Simulation summary

| Compound | Symmetry | Case | Functional | Remark | Result |
|---|---|---|---|---|---|
| diffusion of the N vacancy along the Σ5 (001) twist grain boundary in rock-salt TiN | - | - | RPBE | not checked against measurements | ΔE$_m$ ([310]) 1.90 eV; ΔE$_m$ ([$\bar{1}$30]) 1.90 eV; excess migration barrier over bulk for the easiest direction -1.42 eV; migration barrier in the easiest direction minus the bulk's, plus the segregation energy -2.37 eV |
| NiSi$_2$ | Fm$\bar{3}$m, cubic | interstitial Fe diffusion | PBEsol on r2SCAN geometries | not checked against measurements | migration barrier in all three dimensions 3.71 eV; solution energy at the highest saddle point, relative to bulk Fe 3.51 eV; energy of the true interstitial relative to the lowest-energy configuration, in which it occupies a host site 0.36 eV; interstitial migration energy E$_m$ along a path that never takes a substitutional site 4.03 eV |
| Ni$_2$Al$_3$ | P$\bar{3}$m1, trigonal | Mg diffusion by exchange with a vacancy, from substitutional Mg on the Ni sublattice plus an Ni vacancy, the most stable pair having Mg on an Al site | r2SCAN | not checked against measurements; an upper bound; activation energies built on it missed their lab check | migration energy in the (001) plane 2.42 eV; upper-bound activation energy for migration in three dimensions 3.26 eV; highest saddle-point energy for solute jumps, relative to the most stable solute–vacancy pair 1.49 eV |
| diffusion of the substitutional Mn–Al-vacancy pair along the Σ3 (112)[1$\bar{1}$0] STGB of CsCl-type IrAl | - | - | RPBE | not checked against measurements | ΔE$_m$ ([1$\bar{1}$0]) 2.17 eV; ΔE$_m$ ([11$\bar{1}$]) 3.08 eV; excess migration barrier over bulk for the easiest direction -0.61 eV; migration barrier in the easiest direction minus the bulk's, plus the segregation energy -0.17 eV |